{"formula": "W2TiHfSi4", "sg": "Pmmm", "xc": "r²SCAN", "density of states within about 0.2 eV of the Fermi energy [states/eV per atom]": 0.496}
{"formula": "In2Al5P3As4", "sg": "R3m", "case": "at 2 GPa", "xc": "PBEsol", "directional harmonic mean hole mass ⟨1/m_h*⟩⁻¹ [mₑ]": 0.250}
{"formula": "VInSrF6", "sg": "P312", "xc": "HSE06", "computed electronic band gap [eV]": 3.49}
{"formula": "PbTi2SnO6", "sg": "Amm2", "case": "-1.5% uniaxial strain along [100], other dimensions held", "xc": "HSE06", "remark": "doubtful", "electron band mass [mₑ]": 1.25}
{"formula": "PbHg2ZnTe4", "sg": "R3m", "xc": "r²SCAN", "unit cell dimension a [Å]": 4.301, "length of lattice vector c [Å]": 42.78, "mass per unit volume [g cm⁻³]": 8.605, "avg. NN distance r_NN [Å]": 3.004}
{"formula": "Al3Ga5As8", "sg": "R3m", "case": "under uniaxial strain of +0.5% in the [11-20] direction", "xc": "PET-MAD-S 1.6 (machine-learned potential)", "mean atomic volume [Å³/atom]": 22.9}
{"formula": "C2Cl3N", "sg": "Cmc21", "case": "under an applied pressure of 3 GPa", "xc": "r2SCAN+D3(BJ)", "computed electronic band gap [eV]": 4.40}
{"formula": "InPt2", "sg": "P63/mmc", "case": "(0001) plane strained biaxially by -1%", "xc": "r²SCAN", "unit cell dimension a [Å]": 4.502, "length of lattice vector c [Å]": 5.705, "mass per unit volume [g cm⁻³]": 16.75, "avg. NN distance r_NN [Å]": 2.684, "minimum distance from Pt to its nearest neighbors [Å]": 2.599, "largest Pt–ligand distance in the first coordination shell [Å]": 2.965}
{"formula": "CuZr2Ti", "sg": "P4mm", "xc": "vdW-DF3-opt2", "density of states within about 0.2 eV of the Fermi energy [states/eV per atom]": 0.790, "mean carrier speed at the Fermi energy [10⁵ m/s]": 2.328}
{"formula": "MoRh6Sn", "sg": "P4/mmm", "case": "+1% biaxial strain in the (001) plane", "xc": "SevenNet-0 (machine-learned potential)", "E_strain [meV/atom]": 1.926, "mean biaxial stress (tension positive) [GPa]": 1.996}
{"formula": "Al2Li3La", "sg": "P6/mmm", "xc": "MS-PBEl", "E_f [eV per atom]": -0.11}
{"formula": "Sn2In4FeSc2", "sg": "I4/mmm", "xc": "MACE-MPA-0 (machine-learned potential)", "single-crystal elastic constant C11 [GPa]": 90.81, "single-crystal elastic constant C12 [GPa]": 32.79, "single-crystal elastic constant C13 [GPa]": 46.10, "single-crystal elastic constant C33 [GPa]": 125.8, "single-crystal elastic constant C44 [GPa]": -21.13}
{"formula": "InAlNb6", "sg": "Pm-3", "xc": "HSE03", "density of states within about 0.2 eV of the Fermi energy [states/eV per atom]": 1.043}
{"formula": "Zn2CuBa", "sg": "R-3m", "xc": "LDA", "reflectance at 589 nm [%]": 70.21, "refractive index at a wavelength of 589 nm": 1.065, "optical constant k at λ = 589 nm": 3.168, "refractive index at a wavelength of 193 nm": 0.737, "optical constant k at λ = 193 nm": 1.329}
{"formula": "monoclinic hafnium oxide", "xc": "PBEsol", "static dielectric constant": 17.5, "measured": "static permittivity 18 (monoclinic, 298 K, approximate)"}
{"formula": "Al2Cu2Ca2Ba", "sg": "R-3m", "xc": "optPBE-vdW", "density of states within about 0.2 eV of the Fermi energy [states/eV per atom]": 0.771}